Formula & Symmetry & System & Functional & Remark & Result & measured \\
\hline
Cs2P2MnSe6 & P21/c & As substituting for Se (site 2 of 3), 8.33% As & WC & - & total spin magnetic moment of the cell 9 Bohr magnetons; largest atomic spin magnetic moment 4.184 Bohr magnetons & - \\
Ba$_{2}$CrNbO$_{6}$ & #225 & - & PBEsol+SOC & not the ground state & calculated band gap 0.70 eV & - \\
Ti$_{6}$Al$_{2}$O & - & (0001) surface slab, ca. 9 Å thick, in the ordered crystal's own setting, outermost Ti sites occupied by Zr & r²SCAN & - & net magnetization 0.27 μB/atom & - \\
SnTiNb$_{2}$S$_{8}$ & #8 & freestanding sheet, 1 ML & r²SCAN & doubtful: it includes the strain energy of another functional's geometry & formation energy from the elements -1.06 eV per atom & - \\
SrAl$_{2}$Te$_{4}$ & - & (100) surface slab, ca. 12 Å thick, in the ordered crystal's own setting, outermost Te sites occupied by Se & HSEsol & - & calculated minimum direct band gap 2.642 eV & - \\
Mn$_{3}$Sn$_{2}$ & #166 & (10$\bar{1}$1)-oriented surface, thickness t = 8.9 Å & r²SCAN & not the ground state; doubtful & surface formation energy 0.92 J/m2 & - \\
sphalerite ZnTe & - & point defect C$_{\mathrm{Zn}}$, 1-in-16 replacement & BEEF-vdW & - & substitution energy E$_{sub}$ 5.27 eV & - \\
Ca$_{2}$SnO$_{4}$ & #55 & point defect Na$_{\mathrm{Ca}}$, 1-in-8 replacement & HSE06 & - & calculated widest band gap in the vicinity of the Fermi level 3.912 eV; calculated HOMO-LUMO gap 0.176 eV; total spin magnetic moment of the cell 1 Bohr magnetons; largest atomic spin magnetic moment 0.316 Bohr magnetons & undoped Ca2SnO4 (Pbam): band gap 5.05 eV \\
Ta7Ir & Pm-3 & neutral O interstitial, 32-atom cell & GGA-PBEsol & - & density of states within about 0.4 eV of the Fermi energy 0.812 states/eV per atom & - \\
CdI$_{2}$ & #164 & freestanding sheet, layer count 2 & LDA & - & valence band maximum below the vacuum level 6.38 eV & - \\
Sc3CoAl3Sn2 & P-62m & (10-10) surface, 6.0 Å film & GGA-PBEsol & - & density of states within about 0.2 eV of the Fermi energy 0.695 states/eV per atom & - \\
LiRaFeF$_{6}$ & #149 & (11$\bar{2}$0)-oriented surface, thickness t = 10.6 Å & GGA-PBEsol & - & net magnetization 0.56 μB/atom & - \\
YAu$_{2}$Ga$_{2}$ & #139 & point defect Zn$_{\mathrm{Ga}}$, 1-in-10 replacement & r²SCAN+D3(BJ)+SOC & - & density of states within about 0.4 eV of the Fermi energy 0.440 states/eV per atom & - \\
Pb3CdSn2Te6 & Pm & neutral Te vacancy (next to 3 Pb and 3 Sn), 24-atom cell & v2-sregTM & - & density of states within about 0.4 eV of the Fermi energy 0.178 states/eV per atom & - \\
PbAl$_{2}$TiO$_{6}$ & #15 & (001)-oriented surface, thickness t = 11.1 Å & HSEsol+SOC & - & calculated band gap 3.94 eV & - \\
2H-YCuO2 & P63/mmc & (11-20) surface, 8.8 Å film & r²SCAN+D3(BJ) & doubtful: it includes the strain energy of another functional's geometry & surface formation energy 1.30 J/m2 & - \\